First-principles data

| formula | system | functional | minimum Ag-Si distance from the solute [Å] | minimum Ag-Ni distance from the solute [Å] | Bader charge of solute Ag [e] | Voronoi volume VV of solute Ag [Å3] |
|---|---|---|---|---|---|---|
| silver substituted for nickel at the (110) twin boundary in MnP-structured NiSi | site of lowest segregation energy, one solute atom per 0.68 nm² | r²SCAN | 2.44 | 2.66 | -0.35 | 13.5 |